Computed values

| Compound | Symmetry | Case | Theory | Remark | Result |
|---|---|---|---|---|---|
| cubic TiRhSr₂O₆ | #225 | - | DFT-r2SCAN | - | stiffness matrix element C11 344 GPa; stiffness matrix element C12 111 GPa; stiffness matrix element C44 94.8 GPa |
| NaGdTi2O6 | Pmn21 | - | DFT-r2SCAN | - | effective DOS N_v (T = 300 K) 6.7e+20 per cm³; VB1–VB2 splitting in the spin channel of the VBM 0.00 eV; magnitude of the VBM offset between spin channels 0.02 eV |
| monoclinic TaK₂Br₂Cl₄ | #12 | - | DFT-HSE06 | - | largest absolute integrated magnetization in any Ta atomic sphere 0.55 μ_B |
| tetragonal Bi₂AuY | #139 | - | r²SCAN+rVV10 | - | bismuth 6p occupation number per atom 3.4; barycentre of the filled part of the Bi 6p band referenced to the Fermi energy -3.02 eV |
| orthorhombic HfScAgS₄ | #74 | - | DFT-r2SCAN | - | B_0 76 GPa |
| orthorhombic Pa₂GdO₆ | #71 | - | DFT-r2SCAN | - | density of states at the Fermi level 0.36 per eV per atom |
| cubic InBa₃O | #221 | - | r²SCAN+rVV10 | metallic, and in good metals electrons carry most of the heat | Pugh's ductility index (B/G) 2.08; speed of longitudinal sound waves 3.29 km s⁻¹; transverse speed of sound 1.78 km s⁻¹; average speed of sound 1.99 km s⁻¹; θ_D 185 K; minimal lattice thermal conductivity (k_min) 0.37 W/mK |
| rhombohedral CrYO₃ | #167 | - | r²SCAN+U | - | V/N 10.9 A^3/atom |
| LaNbSn3 | P63/mmc | 119Sn Mössbauer spectrum | DFT-r2SCAN | - | chemical isomer shift of tin relative to SnO₂ or CaSnO₃ 1.93 mm/s; nuclear quadrupole splitting of Sn -0.79 mm/s; electric field gradient V_zz at Sn 9.45 ×10²¹ V/m²; (V_xx − V_yy)/V_zz at the Sn site 0.20 |
| cubic Mn₄MoSc | #216 | - | DFT-r2SCAN | - | reflectance at 450 nm 54 %; reflectance at 550 nm 55 %; reflectance at 633 nm 55 %; reflectance at 650 nm 55 % |
| tetragonal IrRuNi₂ | #119 | - | DFT-r2SCAN | - | average Bader charge of Ni 0.14 e; average Bader charge of Ru 0.14 e; average Bader charge of Ir -0.42 e |
| triclinic C₂₀H₁₉ClN₂O | #1 | - | r²SCAN+rVV10 | - | electron effective mass m_e* along the a direction 3.4 m_e |